Computed values

We ran ωB97M-V//ωB97X-D3(BJ) on the gas-phase dissociation SnH(CF3)⁺ → Sn(CF3) + H⁺ (remark: not checked against measurements) and found that its energy change on dissociation at 0 K is 7.06 eV.
We ran ωB97M-V//ωB97X-D3(BJ) on O atom loss from the rearranged gas-phase SO2Br⁺ ion to give SOBr⁺ (remark: not checked against measurements) and found that its energy change on dissociation at 0 K is 3.45 eV.
When the gas-phase dissociation SiF2Br⁻ → SiFBr + F⁻ is calculated with ωB97M-V//ωB97X-D3(BJ) (remark: not checked against measurements), the energy change on dissociation at 0 K is 3.97 eV.
When the gas-phase dissociation Ir(acac)(CO)⁻ → Ir(acac)⁻ + CO (acac: acetylacetonato) is calculated with ωB97M-V//ωB97X-D3(BJ) (remark: not checked against measurements; far from the other functionals; a ground state's spin is unsure), the energy change on dissociation at 0 K is 3.74 eV.
We ran ωB97M-V//ωB97X-D3(BJ) on gas-phase bond cleavage in IF2⁻ yielding IF + F⁻ (remark: not checked against measurements) and found that its energy change on dissociation at 0 K is 2.74 eV.
We ran ωB97M-V//ωB97X-D3(BJ) on the gas-phase dissociation GeH3(SMe)⁺ → GeH3 + SMe⁺ (remark: not checked against measurements) and found that its energy change on dissociation at 0 K is 3.60 eV.
When the dissociation of ZrH2F2⁻ into ZrHF2⁻ and H in the gas phase is calculated with ωB97M-V//ωB97X-D3(BJ) (remark: not checked against measurements), the energy change on dissociation at 0 K is 3.14 eV.
When the gas-phase dissociation MoMeCl4⁺ (rearranged) → MoCl4 + CH3⁺ is calculated with ωB97M-V//ωB97X-D3(BJ) (remark: not checked against measurements), the energy change on dissociation at 0 K is 2.68 eV.
We ran ωB97M-V//ωB97X-D3(BJ) on the gas-phase dissociation Bi(OH)2⁺ → Bi(OH)⁺ + OH (remark: not checked against measurements) and found that its energy change on dissociation at 0 K is 2.98 eV.
We ran ωB97M-V//ωB97X-D3(BJ) on the gas-phase dissociation ZnEt(SiMe3)⁺ → ZnEt⁺ + SiMe3 (remark: not checked against measurements) and found that its energy change on dissociation at 0 K is 2.40 eV.
When the gas-phase dissociation CuCp(OH2)⁻ (in loosely held pieces) → Cu(OH2)⁻ (as loosely held pieces) + Cp is calculated with ωB97M-V//ωB97X-D3(BJ) (remark: not checked against measurements), the energy change on dissociation at 0 K is 1.95 eV.
We ran ωB97M-V//ωB97X-D3(BJ) on the gas-phase dissociation RhCp(CO)⁺ → RhCp + CO⁺ (remark: not checked against measurements) and found that its energy change on dissociation at 0 K is 9.17 eV.
When the unimolecular decomposition Zr(CF3)Cl3⁻ → CF3 + ZrCl3⁻ in vacuum is calculated with ωB97M-V//ωB97X-D3(BJ) (remark: not checked against measurements; a ground state's spin is unsure), the energy change on dissociation at 0 K is 3.51 eV.
We ran ωB97M-V//ωB97X-D3(BJ) on the gas-phase dissociation SiHBr⁻ → SiH + Br⁻ (remark: not checked against measurements) and found that its energy change on dissociation at 0 K is 1.71 eV.
We ran ωB97M-V//ωB97X-D3(BJ) on the gas-phase dissociation GaCl2(NMe2)⁻ → GaCl(NMe2) + Cl⁻ (remark: not checked against measurements) and found that its energy change on dissociation at 0 K is 1.97 eV.
When the gas-phase dissociation Bi(vinyl)3⁻ → Bi(vinyl)2⁻ + C2H3 is calculated with ωB97M-V//ωB97X-D3(BJ) (remark: not checked against measurements; the ion is at best metastable), the energy change on dissociation at 0 K is 0.87 eV.
When the gas-phase dissociation W(CO)3(N2)⁺ → W(CO)2(N2)⁺ + CO is calculated with ωB97M-V//ωB97X-D3(BJ) (remark: not checked against measurements; far from the other functionals), the energy change on dissociation at 0 K is 1.95 eV.
When the gas-phase dissociation CoCp(CO)(PH3)⁺ → Co(CO)(PH3) + Cp⁺ is calculated with ωB97M-V//ωB97X-D3(BJ) (remark: not checked against measurements; the double hybrid and the other functionals disagree), the energy change on dissociation at 0 K is 5.42 eV.
We ran ωB97M-V//ωB97X-D3(BJ) on the gas-phase dissociation Ge(allyl)2⁻ (rearranged) → Ge(allyl)⁻ + allyl (remark: not checked against measurements) and found that its energy change on dissociation at 0 K is 1.87 eV.
We ran ωB97M-V//ωB97X-D3(BJ) on the gas-phase dissociation C2F5CN⁻ (much stretched) → C2F5⁻ + CN (parent molecule: pentafluoropropionitrile) (remark: not checked against measurements) and found that its energy change on dissociation at 0 K is 3.47 eV.
When the gas-phase dissociation GeMeF⁺ → GeMe + F⁺ is calculated with ωB97M-V//ωB97X-D3(BJ) (remark: not checked against measurements), the energy change on dissociation at 0 K is 13.86 eV.
When the gas-phase dissociation GeMe2(SiH3)⁻ → GeMe(SiH3)⁻ + CH3 is calculated with ωB97M-V//ωB97X-D3(BJ) (remark: not checked against measurements), the energy change on dissociation at 0 K is 2.59 eV.
We ran ωB97M-V//ωB97X-D3(BJ) on the gas-phase dissociation InH(OH)⁻ → In(OH)⁻ + H (remark: not checked against measurements) and found that its energy change on dissociation at 0 K is 2.59 eV.
When Ti(NH2)⁻(g) → Ti(g) + NH2⁻(g) is calculated with ωB97M-V//ωB97X-D3(BJ) (remark: not checked against measurements; a ground state's spin is unsure), the energy change on dissociation at 0 K is 3.32 eV.
We ran ωB97M-V//ωB97X-D3(BJ) on the gas-phase dissociation SnCl2(NHMe2)⁻ → SnCl(NHMe2)⁻ (as loosely held pieces) + Cl (remark: not checked against measurements) and found that its energy change on dissociation at 0 K is 4.22 eV.
We ran ωB97M-V//ωB97X-D3(BJ) on the gas-phase dissociation AlH(OSiMe3)⁻ → AlH⁻ + OSiMe3 (remark: not checked against measurements) and found that its energy change on dissociation at 0 K is 5.35 eV.
When the gas-phase dissociation GeHMe2Cl⁺ → GeMe2Cl⁺ + H is calculated with ωB97M-V//ωB97X-D3(BJ) (remark: not checked against measurements), the energy change on dissociation at 0 K is 0.57 eV.
When the gas-phase dissociation MgH(NEtMe)⁻ → Mg(NEtMe)⁻ + H is calculated with ωB97M-V//ωB97X-D3(BJ) (remark: not checked against measurements), the energy change on dissociation at 0 K is 2.00 eV.
We ran ωB97M-V//ωB97X-D3(BJ) on the gas-phase dissociation HfCpBr⁻ → HfCp⁻ + Br (remark: not checked against measurements) and found that its energy change on dissociation at 0 K is 5.18 eV.
When the gas-phase dissociation GaMe(CF3)⁺ → Ga(CF3) + CH3⁺ is calculated with ωB97M-V//ωB97X-D3(BJ) (remark: not checked against measurements), the energy change on dissociation at 0 K is 4.02 eV.
When the gas-phase dissociation PH2(NEtMe)⁺ → PH(NEtMe) + H⁺ is calculated with ωB97M-V//ωB97X-D3(BJ) (remark: not checked against measurements), the energy change on dissociation at 0 K is 8.83 eV.
We ran ωB97M-V//ωB97X-D3(BJ) on gas-phase bond cleavage in GeF2⁻ yielding GeF + F⁻ (remark: not checked against measurements) and found that its energy change on dissociation at 0 K is 3.01 eV.